Simulation summary

- Mn substituting for Al at the Σ7 (321)[-111] symmetric tilt grain boundary in CsCl-type NiAl, most stable site, one solute atom per 0.92 nm²: r2SCAN shortest Mn-Ni distance from the solute 2.50 Å, shortest Mn-Al distance from the solute 2.68 Å, Bader charge of the Mn solute 0.64 e, Hirshfeld magnetic moment of the Mn solute 3.83 μB, Voronoi volume of the Mn solute 13.9 Å³